{"formula": "Mg₄Cd₂Te₅Se", "sg": "P1, no. 1", "xc": "r2SCAN", "hole effective mass mh* harmonically averaged over directions [m₀]": 0.405, "highest zone-center phonon frequency of the computed cell [cm-1]": 268.1, "mixing enthalpy with respect to Cc Mg₂CdTe₃ and Cc Mg₂CdSe₃ [meV/atom]": 12.35}
{"formula": "CdHg₂Zn₂S₅", "sg": "I4̄m2, no. 119", "xc": "r2SCAN", "hole effective mass mh* harmonically averaged over directions [m₀]": 0.279}